rock-salt rubidium bromide, under biaxial strain of -1% in the (001) plane; GW (G₀W₀@PBE); calculated band gap 6.8 eV; vs lab value: unstrained RbBr (rock salt, Fm-3m): band gap = 7.2 eV (mostly low-temperature values)